Calculated properties

Formula, Space group, System, measured, Functional, Remark, Result
C6H6Br2N2O, P-1, -, -, HSE06+D3, -, volumetric mass density 2.227 g/cc; average nearest-neighbor distance ⟨d_NN⟩ 1.266 angstrom; unit-cell parameter a 7.533 angstrom; unit-cell parameter b 7.701 angstrom; length of lattice vector c 7.770 angstrom; average distance from the Br site to its first coordination shell 2.318 angstrom
CeNiAs2, P4/nmm, -, -, PBEsol, -, volumetric mass density 7.925 g/cc; average nearest-neighbor distance ⟨d_NN⟩ 2.625 angstrom; unit-cell parameter a 3.926 angstrom; length of lattice vector c 9.480 angstrom; ⟨d⟩ from the Ni site to its 8 NNs 2.576 angstrom
Hf2NbVN4, P-1, P-1 atomic arrangement with 60% mixed pairs, -, r2SCAN, -, volumetric mass density 10.62 g/cc; average nearest-neighbor distance ⟨d_NN⟩ 2.124 angstrom; unit-cell parameter a 5.376 angstrom; unit-cell parameter b 6.232 angstrom; length of lattice vector c 6.338 angstrom
Cs2TeCl2Br4, I4/mmm, -, -, HSE06, -, volumetric mass density 3.839 g/cc; average nearest-neighbor distance ⟨d_NN⟩ 2.918 angstrom; unit-cell parameter a 7.817 angstrom; length of lattice vector c 11.10 angstrom; ⟨d⟩ from the Te site to its 6 NNs 2.649 angstrom
CaSbO3, C2/m, -, -, PBEsol, -, volumetric mass density 5.165 g/cc; average nearest-neighbor distance ⟨d_NN⟩ 2.096 angstrom; unit-cell parameter a 9.847 angstrom; unit-cell parameter b 5.781 angstrom; length of lattice vector c 5.724 angstrom; lattice parameter β (conventional cell) 124.1 deg
LiPt4PdSb, P4/mmm, -, -, r2SCAN, -, volumetric mass density 14.63 g/cc; average nearest-neighbor distance ⟨d_NN⟩ 2.706 angstrom; unit-cell parameter a 3.897 angstrom; length of lattice vector c 7.588 angstrom; ⟨d⟩ from the Li site to its 12 NNs 2.752 angstrom
La2AsBr2, P-3m1, -, -, r²SCAN+D3(BJ), -, volumetric mass density 5.261 g/cc; average nearest-neighbor distance ⟨d_NN⟩ 3.039 angstrom; unit-cell parameter a 4.315 angstrom; length of lattice vector c 10.03 angstrom; ⟨d⟩ from the As site to its 6 NNs 3.007 angstrom
CdGaAlSe2TeS, P1, -, -, PBEsol, -, volumetric mass density 4.791 g/cc; average nearest-neighbor distance ⟨d_NN⟩ 2.412 angstrom; unit-cell parameter a 6.729 angstrom; unit-cell parameter b 8.259 angstrom; length of lattice vector c 10.67 angstrom; ⟨d⟩ from the Cd site to its 4 NNs 2.662 angstrom
Cs2MgSnS4, I-42m, -, -, PBEsol, -, volumetric mass density 3.858 g/cc; average nearest-neighbor distance ⟨d_NN⟩ 2.678 angstrom; unit-cell parameter a 8.251 angstrom; length of lattice vector c 6.790 angstrom; ⟨d⟩ from the S site to its 2 NNs 2.471 angstrom
MgZnGa, P63/mmc, -, -, r2SCAN, -, volumetric mass density 5.073 g/cc; average nearest-neighbor distance ⟨d_NN⟩ 2.650 angstrom; unit-cell parameter a 4.312 angstrom; length of lattice vector c 6.481 angstrom; ⟨d⟩ from the Ga site to its 3 NNs 2.490 angstrom
NdCuSn3, I4mm, -, -, PBEsol, not the ground state, volumetric mass density 7.761 g/cc; average nearest-neighbor distance ⟨d_NN⟩ 2.715 angstrom; unit-cell parameter a 4.832 angstrom; length of lattice vector c 10.33 angstrom; average distance from the Sn site to its first coordination shell 3.053 angstrom
Sc2MnPt9, I4/mmm, I4/mmm atomic arrangement with 56% mixed pairs, -, r2SCAN, -, volumetric mass density 16.97 g/cc; average nearest-neighbor distance ⟨d_NN⟩ 2.783 angstrom; unit-cell parameter a 5.602 angstrom; length of lattice vector c 23.70 angstrom
half-Heusler DyNiSb, -, -, a = 6.298 Å (MgAgAs type (half-Heusler)), PBEsol, -, volumetric mass density 9.233 g/cc; average nearest-neighbor distance ⟨d_NN⟩ 2.716 angstrom; unit-cell parameter a 6.272 angstrom; ⟨d⟩ from the Dy site to its 4 NNs 2.716 angstrom
TiW3S4Se4, P3m1, -, -, r²SCAN+D3(BJ), -, volumetric mass density 7.402 g/cc; average nearest-neighbor distance ⟨d_NN⟩ 2.451 angstrom; unit-cell parameter a 3.267 angstrom; length of lattice vector c 25.32 angstrom; ⟨d⟩ from the W site to its 6 NNs 2.474 angstrom
CsNbCl6, F-43m, -, -, HSE06, -, volumetric mass density 2.445 g/cc; average nearest-neighbor distance ⟨d_NN⟩ 2.532 angstrom; unit-cell parameter a 10.60 angstrom; ⟨d⟩ from the Nb site to its 6 NNs 2.356 angstrom
NiPd5Cd2, I4/mmm, -, -, r2SCAN, -, volumetric mass density 10.89 g/cc; average nearest-neighbor distance ⟨d_NN⟩ 2.773 angstrom; unit-cell parameter a 5.735 angstrom; length of lattice vector c 7.565 angstrom; ⟨d⟩ from the Ni site to its 12 NNs 2.804 angstrom
Pb4BiSbBr2, Cmmm, -, -, r2SCAN, -, volumetric mass density 8.097 g/cc; average nearest-neighbor distance ⟨d_NN⟩ 3.188 angstrom
MnFe5Ga4, P4/mmm, -, -, PBEsol, -, volumetric mass density 8.938 g/cc; average nearest-neighbor distance ⟨d_NN⟩ 2.446 angstrom; unit-cell parameter a 2.829 angstrom; length of lattice vector c 14.23 angstrom; average distance from the Fe site to its first coordination shell 2.538 angstrom
Ti2Si2MoC5, P3m1, P3m1 atomic arrangement with 12% mixed pairs, -, r2SCAN, -, volumetric mass density 4.279 g/cc; average nearest-neighbor distance ⟨d_NN⟩ 1.943 angstrom; unit-cell parameter a 3.193 angstrom; length of lattice vector c 27.06 angstrom
Fe2Pd8Co, C2/m, -, -, r2SCAN, -, volumetric mass density 10.76 g/cc; average nearest-neighbor distance ⟨d_NN⟩ 2.630 angstrom; unit-cell parameter a 13.70 angstrom; unit-cell parameter b 3.910 angstrom; length of lattice vector c 6.134 angstrom; lattice parameter β (conventional cell) 106.3 deg
KCaHgSb, P-43m, -, -, r2SCAN, -, volumetric mass density 5.308 g/cc; average nearest-neighbor distance ⟨d_NN⟩ 3.315 angstrom; unit-cell parameter a 7.950 angstrom; ⟨d⟩ from the Ca site to its 8 NNs 3.331 angstrom
PbHg2SeTe2, P3m1, -, -, r2SCAN, -, volumetric mass density 7.092 g/cc; average nearest-neighbor distance ⟨d_NN⟩ 2.839 angstrom; unit-cell parameter a 4.552 angstrom; length of lattice vector c 12.30 angstrom; ⟨d⟩ from the Hg site to its 4 NNs 2.799 angstrom
NbRu2, P63/mmc, -, -, r2SCAN, -, volumetric mass density 10.62 g/cc; average nearest-neighbor distance ⟨d_NN⟩ 2.633 angstrom; unit-cell parameter a 5.086 angstrom; length of lattice vector c 8.238 angstrom; ⟨d⟩ from the Ru site to its 6 NNs 2.552 angstrom
Mg2Sc2Au, I4/mmm, -, -, PBEsol, -, volumetric mass density 5.244 g/cc; average nearest-neighbor distance ⟨d_NN⟩ 2.944 angstrom; unit-cell parameter a 3.385 angstrom; length of lattice vector c 18.54 angstrom; ⟨d⟩ from the Au site to its 8 NNs 2.884 angstrom